* NiSi2 on Si, type B, doped to 3 × 10²⁰ cm⁻³: PBE ideal work of adhesion 2.28 J m-2
* ZrPtGa (Pnma): r²SCAN atomic volume 17.6 Å³ per atom